Computed values

Compound; Case; Theory; Remark; Result
the reaction SiH2I2* → SiH2I* + I* on Si-terminated tetragonal MoSi2(112) precovered with 14.5 F per nm²; 1.24 nm² cell; harmonic transition-state theory on rev-vdW-DF2; "this method missed its lab check on clean surfaces' barriers; the surface itself rearranges; the layer rearranges into a higher form than its reference, and a lower one may exist; the layer has a lower arrangement that the search missed; may include a further rebuilding of the surface; only an estimate, as no saddle converged"; log10 of the backward rate constant in s⁻¹ (300 °C, per site at unit coverages) -25.9
dissociation of adsorbed SiFI3 into adsorbed SiI3 and F on Ni/Si-terminated NiSi(010) (b < a < c setting); -; harmonic transition-state theory on optB88-vdW//rev-vdW-DF2; "the same calculation in rev-vdW-DF2 missed its lab check on barriers; an adsorbate has partly split; it probably has a faster way to split; only an estimate, as no saddle converged; a reactant or product has no intact minimum"; log10 of the backward rate constant in s⁻¹ (300 °C, per site at unit coverages) -0.2
reaction Ru(EtCp)2* → Ru(cyclo[C(CH2CH3)CCHCHCH])(EtCp)* + H* on Ru(10-15); -; harmonic transition-state theory on RPBE//rev-vdW-DF2; "an adsorbate's ring lies on the surface, and has nearly left its metal; the barrier may be too low, as DFT didn't follow the whole path"; log10 of the backward rate constant in s⁻¹ (300 °C, per site at unit coverages) -8.1
elementary step SiCl3OC(CH3)(CHC(CH3)(O))(ads) → SiCl2OC(CH3)(CHC(CH3)(O))(ads) + Cl(ads) on ScSi(010) with Sc/Si termination, indexed with axes c < a < b; -; harmonic transition-state theory on RPBE//rev-vdW-DF2; it probably has a faster way to split; "log10 of the backward rate constant in s⁻¹ (300 °C, per site at unit coverages) -8.3; log10 of the reaction probability per collision from the gas (300 °C) 0.0"
reaction Al(CH3)* → Al* + CH3* on Al-terminated Al3Ti(110) precovered with 5.7 Al(CH3) per nm²; cell cross-section 1.4 nm^2; harmonic transition-state theory on optB88-vdW//rev-vdW-DF2; "the same calculation in rev-vdW-DF2 missed its lab check on clean surfaces' barriers; the layer rearranges into a lower form than its reference; the layer has a lower arrangement that the search missed; the barrier may be too high, as the path starts above the reactants' lowest state; the saddle has no imaginary mode on a rigid slab; the search may have missed a lower arrangement of the layer"; log10 of the backward rate constant in s⁻¹ (300 °C, per site at unit coverages) 6.9
reaction Rh(MeCp)(chd)* + O* → Rh(MeCp)* + cyclo[CH(O)CHCH2CH2CHCH]* on Rh(100); chd: 1,3-cyclohexadiene; harmonic transition-state theory on r2SCAN+rVV10//rev-vdW-DF2; "the same calculation in rev-vdW-DF2 missed its lab check on barriers; a ligand is bound by another atom than usual; an adsorbate's ring lies on the surface, and has nearly left its metal; the path may rise further; only an estimate, as no saddle converged"; log10 of the backward rate constant in s⁻¹ (300 °C, per site at unit coverages) -13.1
H loss from SiHCl3* to give SiCl3* and H* on the Si-terminated (110) facet of Mo3Si already carrying 11.8 N adatoms per nm²; cell cross-section 1.35 nm^2; harmonic transition-state theory on r2SCAN+rVV10//rev-vdW-DF2; "the same calculation in rev-vdW-DF2 missed its lab check on clean surfaces' barriers; the surface itself rearranges; the layer rearranges into a lower form than its reference; the layer rearranges into a higher form than its reference, and a lower one may exist; the layer has a lower arrangement that the search missed; counts from the reactant's rearranged layer; may include a further rebuilding of the surface"; log10 of the backward rate constant in s⁻¹ (300 °C, per site at unit coverages) -4.7
the reaction SiH2Cl2* → SiH2Cl* + Cl* on Si-terminated MnP-type RhSi(011) (axes b < a < c) precovered with 8.8 Cl per nm²; 1.58 nm² cell; harmonic transition-state theory on r2SCAN+rVV10//rev-vdW-DF2; "the same calculation in rev-vdW-DF2 missed its lab check on clean surfaces' barriers; the layer rearranges into a higher form than its reference, and a lower one may exist; an adsorbed state may be short-lived"; log10 of the backward rate constant in s⁻¹ (300 °C, per site at unit coverages) -3.2
the reaction Al(CH3CH(CH2)CH3)3Cl* + RuCl(CO)3* → Al(CH3CH(CH2)CH3)2Cl* + Ru(CH3CH(CH2)CH3)Cl(CO)3* on Al/Ru-terminated RuAl(110); -; harmonic transition-state theory on rev-vdW-DF2; "this method missed its lab check on barriers; a ligand is bound by another atom than usual; a much lower path may exist"; log10 of the backward rate constant in s⁻¹ (300 °C, per site at unit coverages) -12.5
the reaction SiCl2I* → SiClI* + Cl* on Si-terminated C49-TiSi2(021) (axes a < c < b); -; harmonic transition-state theory on RPBE//rev-vdW-DF2; "the surface itself rearranges; further bonds break past the saddle"; log10 of the backward rate constant in s⁻¹ (300 °C, per site at unit coverages) 4.2
Al(CH3)2ClI* → Al(CH3)2I* + Cl* step on the (101) face of Al/Cu-terminated θ-CuAl2; -; harmonic transition-state theory on optB88-vdW//rev-vdW-DF2; "the same calculation in rev-vdW-DF2 missed its lab check on barriers; an adsorbate has partly split"; log10 of the backward rate constant in s⁻¹ (300 °C, per site at unit coverages) 8.3
SiH3CH3* → SiH2CH3* + H* step on PtSi(011) with Si termination, axes b < a < c, and 17.7 Pt per nm² preadsorbed; cell cross-section 1.58 nm^2; harmonic transition-state theory on RPBE//rev-vdW-DF2; "an adsorbed state may be short-lived; no saddle was found on the path"; log10 of the backward rate constant in s⁻¹ (300 °C, per site at unit coverages) 6.4
Si2H6(ads) → SiH3SiH2(ads) + H(ads) on Mo(321) at an I precoverage of 6.3 nm⁻²; cell cross-section 1.11 nm^2; harmonic transition-state theory on optB88-vdW//rev-vdW-DF2; "the same calculation in rev-vdW-DF2 missed its lab check on clean surfaces' barriers; the layer rearranges into a higher form than its reference, and a lower one may exist; an adsorbate has partly split; the saddle is mainly another motion than the bond's breaking"; log10 of the backward rate constant in s⁻¹ (300 °C, per site at unit coverages) 4.4
ligand-loss step (cyclo[C(CHCH3)CHCHCHCH])Ir(COD)(ad) → cyclo[C(CHCH3)CHCHCHCH](ad) + Ir(COD)(ad) on the (211) facet of Ir; cod: 1,5-cyclooctadiene; harmonic transition-state theory on rev-vdW-DF2; this method missed its lab check on barriers; log10 of the backward rate constant in s⁻¹ (300 °C, per site at unit coverages) -2.4
NiCl2* scission to NiCl* + Cl* over Ni-terminated δ-phase Ni2Si (100) (lattice axes b < a < c) carrying 3.8 preadsorbed N(CH3)2 per nm²; cell cross-section 1.05 nm^2; harmonic transition-state theory on RPBE//rev-vdW-DF2; "the layer rearranges into a higher form than its reference, and a lower one may exist; the surface itself rearranges"; log10 of the backward rate constant in s⁻¹ (300 °C, per site at unit coverages) 7.8
reaction TiCp2* → Ti(cyclo[CCHCHCHCH])(Cp)* + H* on Si/Ti-terminated Ti5Si3(0001); -; harmonic transition-state theory on r2SCAN+rVV10//rev-vdW-DF2; "the same calculation in rev-vdW-DF2 missed its lab check on barriers; run without spin, with rev-vdW-DF2's change with spin added; the program warned about an electronic state; an adsorbate's ring lies on the surface, and has nearly left its metal"; log10 of the backward rate constant in s⁻¹ (300 °C, per site at unit coverages) -3.5
the reaction Al(CH3)2Cl* → Al(CH3)2* + Cl* on Al/Ni-terminated NiAl(110) precovered with 12.8 Al per nm²; 0.94 nm² cell; harmonic transition-state theory on rev-vdW-DF2; "this method missed its lab check on clean surfaces' barriers; an adsorbed state may be short-lived; the surface itself rearranges; further bonds break past the saddle"; log10 of the backward rate constant in s⁻¹ (300 °C, per site at unit coverages) 10.5
reaction Al(iPr-amd)(CH3)2* → Al(CH3)2* + iPr-amd* on Al/Cu-terminated η2-CuAl(001) (axes b < c < a); iPr-amd: N,N'-diisopropylacetamidinate; harmonic transition-state theory on RPBE//rev-vdW-DF2; -; "log10 of the backward rate constant in s⁻¹ (300 °C, per site at unit coverages) 2.2; log10 of the reaction probability per collision from the gas (300 °C) -19.1"
H2* → 2 H* on the (112) facet of tetragonal WSi2, Si-terminated and precovered with 9.6 Cl per nm²; cell cross-section 1.24 nm^2; harmonic transition-state theory on rev-vdW-DF2; "this method missed its lab check on clean surfaces' barriers; the surface itself rearranges; the layer rearranges into a lower form than its reference; the barrier may be far too high, as the path may not begin at the reactant's lowest pose; the saddle has no imaginary mode on a rigid slab; counts from the reactant's rearranged layer; the search may have missed a lower arrangement of the layer; may include a further rebuilding of the surface; DFT didn't follow the whole path"; log10 of the backward rate constant in s⁻¹ (300 °C, per site at unit coverages) 6.6